Simulation summary

1. Zn5CdS3Te3 [P3m1, trigonal], point defect V_Zn^0 (site 5 of 5), 36 atoms/cell: LDA mean outward displacement of first-shell atoms from the defect site 0.148 angstrom, largest displacement of a host atom 0.921 angstrom
2. NbW3S4Se4 [Pm], neutral Se vacancy (site 1 of 4), 24-atom cell: PBE+D3(BJ) mean outward displacement of first-shell atoms from the defect site -0.068 angstrom, largest displacement of a host atom 0.104 angstrom
3. ordered Mg0.5Zn0.5O [Cm, monoclinic], point defect V_Zn^0 (site 1 of 4), 32 atoms/cell: r2SCAN mean outward displacement of first-shell atoms from the defect site 0.213 angstrom, largest displacement of a host atom 0.244 angstrom
4. Sn3S5Se [P3m1, trigonal], point defect V_S^0 (site 2 of 5), 36 atoms/cell: PBE+D3(BJ) mean outward displacement of first-shell atoms from the defect site 0.012 angstrom, largest displacement of a host atom 0.706 angstrom
5. InSc3YN5 [Cm, monoclinic], point defect V_Sc^0 (site 1 of 3), 30 atoms/cell: PBEsol mean outward displacement of first-shell atoms from the defect site 0.183 angstrom, largest displacement of a host atom 0.243 angstrom
6. tungstic oxide (WO3) [P-1, triclinic], point defect V_W^0 (site 3 of 4), 32 atoms/cell: PBE mean outward displacement of first-shell atoms from the defect site -0.356 angstrom, largest displacement of a host atom 1.844 angstrom
7. Li4Mg2SiSn [Cmm2], neutral Li vacancy (site 1 of 5), 32-atom cell: PBEsol mean outward displacement of first-shell atoms from the defect site -0.332 angstrom, largest displacement of a host atom 0.842 angstrom
8. ordered Sn0.5Ge0.5O2 [Cmmm, orthorhombic], point defect V_O^0 (next to 1 Ge and 2 Sn), 24 atoms/cell: PBEsol mean outward displacement of first-shell atoms from the defect site -0.097 angstrom, largest displacement of a host atom 0.189 angstrom